First-principles data

monoclinic La4SiPS2 (P2/m) was studied in r2SCAN+rVV10, where its real part of the dielectric function at 633 nm equals 4.5 and its imaginary relative permittivity (2nk) at 633 nm equals 5.8. Within hybrid DFT (HSE06), triclinic ThV2O7·2H2O (P-1) is found to have a computed lowest direct bandgap of 4.78 eV, a computed electronic band gap E_g with SOC included of 4.75 eV and a computed lowest direct energy gap with spin–orbit effects of 4.77 eV. rhombohedral LuAl(BO3)2 (R-3) was studied in DFT (r2SCAN), where its B–O nearest-neighbor distance equals 1.38 Å, its Al–O nearest-neighbor distance equals 1.91 Å and its Lu–O nearest-neighbor distance equals 2.25 Å. Zn3GaAlSe6 (R3) was studied in GW (G0W0 from r2SCAN), where its computed band gap E_g equals 3.02 eV. monoclinic NaBaBSe3 (C2/m) was studied in r2SCAN+rVV10 shifted to the HSE06 gap, where its lowest photon energy with direct absorption coefficient α_dir ≥ 1 μm⁻¹ equals 3.25 eV, its computed offset of the absorption onset above the band gap equals 0.65 eV, its lowest photon energy with direct absorption coefficient α_dir ≥ 10 μm⁻¹ equals 3.68 eV, its α_dir(589 nm) equals 0.00 per μm and its ideal PCE at 0.5 μm absorber thickness (direct transitions only) equals 2.7 %. tetragonal PrMnGe (P4/nmm) was studied in DFT (r2SCAN), where its ΔH_f equals -0.68 eV atom⁻¹. tetragonal Y5ZrAg4 (P4/mmm) was studied in DFT (r2SCAN), where its ΔH_f equals -0.22 eV atom⁻¹. Ti2NiPdCu2In2 (P-4m2) was studied in DFT (r2SCAN), where its wavelength of the reflectance dip equals 460 nm and its R at the reflectance dip equals 41 %. Within DFT (r2SCAN), WPt3Cu2 (P4/mmm) is found to have a ΔH_f of -0.23 eV atom⁻¹. triclinic NiInF6 (P-1) was studied in r2SCAN+U, where its effective density of states in the valence band at room temperature equals 6e+19 per cm³, its separation of the two highest valence bands in the VBM spin channel equals 0.95 eV and its splitting between the highest spin-up and highest spin-down valence states equals 0.65 eV. KBa2CrCl8 (P-1) was studied in r2SCAN+U+rVV10, where its separation of the two highest valence bands in the VBM spin channel equals 0.00 eV. 1,4-dichlorobenzene (C6H4Cl2) (P21/c) was studied in DFT (r2SCAN), where its r2SCAN band gap without spin-orbit coupling equals 4.10 eV. Within DFT (r2SCAN), orthorhombic ScMnGa4 (Pmma) is found to have a volume of 16.2 A^3/atom. tetragonal Co2Pt2GeSi (P4mm) was studied in DFT (r2SCAN), where its bulk modulus K equals 207 GPa. Ag2MnSnTe4 (Pmn21) was studied in r2SCAN+rVV10, where its Mn–Te nearest-neighbor distance equals 2.70 Å, its Ag–Te nearest-neighbor distance equals 2.75 Å and its Sn–Te nearest-neighbor distance equals 2.76 Å. Within DFT (r2SCAN), tetragonal ScTiCu4Al2 (P4/mmm) is found to have an ε″ (interband, 0.5 eV) of 35, an ε″ (interband, 0.75 eV) of 22, an ε″ (interband, 1 eV) of 22, an ε″ (interband, 1.25 eV) of 26, an ε″ (interband, 1.5 eV) of 21 and an ε″ (interband, 2 eV) of 12.